Task: estimate the vdW-DF-cx result for the zirconium gallium germanide Zr₆GaGe (P6̄m2).
Answer: mean atomic volume 20.0 Å³/atom

Q: What does PET-MAD-S 1.6 (machine-learned potential) give for LaYO3 (P-3m1) (-1% uniaxial strain along [0001])?
A: The mean atomic volume is 14.9 Å³/atom.

Task: estimate the DFT-PBEsol result for the zirconium nitride Zr₃N₂ (R3̄m) (under 3 GPa).
Answer: mean atomic volume 14.0 Å³/atom

Q: What does DFT-PBEsol give for Sr3VAsO8 (R3m)?
A: The mean atomic volume is 13.8 Å³/atom.

Task: estimate the SCAN+rVV10 result for AgCuHgSnS4 (I-4).
Answer: mean atomic volume 22.5 Å³/atom

Task: estimate the DFT (LDA) result for the potassium strontium phosphide KSrP (F4̄3m).
Answer: mean atomic volume 31.6 Å³/atom

Task: estimate the DFT-HSE06 result for the rubidium sodium silver oxide RbNa₂AgO₂ (Pnnm).
Answer: mean atomic volume 19.2 Å³/atom

Task: estimate the DFT-PBEsol result for C₄MoSi₃ (Cm).
Answer: mean atomic volume 11.0 Å³/atom